Task: estimate the r2SCAN meta-GGA result for Na$_5$Nd$_4$Au(BO$_3$)$_6$ (No. 8) (remark: 4f levels left out).
Answer: calculated VBM–CBM gap 3.7 eV

Q: What does the study of adsorption in HSE06+D4 (starting from r2SCAN+rVV10's structures) give for Na$_2$HfTe$_3$(2-1-13) (No. 148)?
A: The E$_{ads}$ of CO (HSE06+D4) is -0.82 eV.

Task: estimate the HSE06, as a correction to r2SCAN+rVV10 result for Pb$_2$SnO$_4$(110) (No. 55) (against: water).
Answer: ionization energy (HSE06) 5.05 eV and depth of the HSE06 conduction band minimum below the vacuum level 1.91 eV

Task: estimate the r2SCAN meta-GGA result for ScAl$_{13}$As$_{14}$(41-50) (No. 146).
Answer: non-dissociative H$_2$ adsorption energy with the r2SCAN functional -0.24 eV

Q: What does r2SCAN meta-GGA give for low-temperature LaIr$_2$Si$_2$?
A: The E$_{form}$ is -1.1 eV per atom.

Q: What does DFT (PBEsol) give for Be$_3$ScN$_3$ (No. 194) (compare: mixture)?
A: The volume calculated with the PBEsol functional is 8.04 Å3/atom and the PBEsol formation energy is -1.345 eV per atom.

Q: What does r2SCAN meta-GGA give for CuScHf$_2$N$_4$ (No. 194)?
A: The density is 8.67 g/cm³, the decomposition energy ΔE$_d$ (compound minus competing phases) is 25 meV/atom and the cohesive energy (E$_{coh}$) is 6.59 eV per atom.

Task: estimate the r2SCAN+rVV10 result for IrSiTe (No. 14).
Answer: density 10.00 g/cm³, decomposition energy ΔE$_d$ (compound minus competing phases) -47 meV/atom and cohesive energy (E$_{coh}$) 5.52 eV per atom

Q: What does r2SCAN+rVV10 give for K2Ba3Ag18 (R-3m)?
A: The bulk modulus B is 41 GPa.

Q: What does r2SCAN meta-GGA give for ThMg$_{35}$B$_{72}$ (No. 8)?
A: The E$_{form}$ is -0.1 eV per atom.

Task: estimate the HSEsol result for NaLi$_6$Pb$_8$Cl$_{24}$ (No. 2).
Answer: V/N 26 Å3/atom

Q: What does r2SCAN meta-GGA give for Ni$_2$Cu$_5$Sn$_4$Ge$_2$Sb$_2$ (No. 164)?
A: The V/N is 18 Å3/atom.

Task: estimate the r2SCAN meta-GGA result for Ti$_2$TcFe(11-20) (No. 166).
Answer: surface energy 2.5 J m-2

Task: estimate the r2SCAN meta-GGA result for GeNb$_2$MoS$_6$ (No. 182).
Answer: calculated minimum direct energy gap 0.69 eV and calculated energy gap including spin-orbit interaction 0.59 eV

Task: estimate the r2SCAN meta-GGA result for CsBa$_3$Mg$_7$Al$_9$N$_{16}$ (No. 1).
Answer: bulk modulus B 132 GPa

Task: estimate the r2SCAN+U result for Li$_2$MnO$_2$ (No. 73).
Answer: magnetic moment per atom 0.0 μB per atom

Task: estimate the DFT-LDA result for Ba3In2N4 (C2/c) (compare: mixture).
Answer: volume in the local-density approximation 18.96 Å3/atom and E$_{form}$ calculated within the LDA -0.537 eV per atom

Task: estimate the r2SCAN+rVV10 result for Bi$_6$Hf$_9$Te$_{16}$ (No. 147).
Answer: elongation of the equilibrium crystal habit 1, particle flatness (Wulff model) 3.22, area fraction of the dominant facet family in the Wulff shape 59 %, weighted surface energy of the Wulff shape 0.30 J m-2, 5 nm particle formation energy -0.634 eV per atom and Wulff crystal sphericity 0.72

Task: estimate the r2SCAN+rVV10 result for In$_6$As$_2$Se$_5$S (No. 6).
Answer: magnetic moment per atom 0.0 μB per atom

Q: What does r2SCAN+U give for FeOF (Pbam)?
A: The calculated minimum direct energy gap is 2.82 eV.

Q: What does r2SCAN+rVV10 give for AlRh$_2$S$_4$(010) (No. 12)?
A: The work function φ is 5.3 eV.

Task: estimate the r2SCAN+rVV10 result for the (110) surface of Sn2NF (Pccm) (remark: perhaps lowered by a distortion).
Answer: surface energy 0.4 J m-2

Task: estimate the r2SCAN meta-GGA result for K₂GdBr₅ (110) (No. 62).
Answer: surface energy 0.2 J m-2

Q: What does r2SCAN meta-GGA give for CsLuO$_2$ (No. 166)?
A: The G is 52 GPa and the tensile modulus is 132 GPa.